{"formula": "reaction Ti(NH2)Cp2* → TiCp2(NH)* + H* on N/Ti-terminated TiN(100)", "xc": "rev-vdW-DF2", "N–H distance in the transition state, breaking bond [angstrom]": 1.38, "magnitude of the imaginary frequency at the transition state in the rigid-slab approximation [cm^-1]": 1412, "q_Bader(ads) at the TS [e]": -0.24, "ZPE correction to E_a,fwd [eV]": -0.14}
{"formula": "the reaction NH3* → NH2* + H* on Rh(111) precovered with 3.0 PF3 per nm²", "case": "1.01 nm² cell", "xc": "rev-vdW-DF2", "N–H distance in the transition state, breaking bond [angstrom]": 1.44, "magnitude of the imaginary frequency at the transition state in the rigid-slab approximation [cm^-1]": 1141, "q_Bader(ads) at the TS [e]": 0.02, "ZPE correction to E_a,fwd [eV]": -0.18}